Calculations on tetragonal Sn3Np (P4/mmm) (+1.5% biaxial strain in the (100) plane) with HSE06 yield a theoretical band gap of 0.00 eV. Experimentally, unstrained Sn3Np (phase not stated) has a band gap of 0 eV (metallic, no gap).
Calculations on Ta3Co (Cmcm) with PBEsol+DMFT yield a theoretical band gap of 0.00 eV.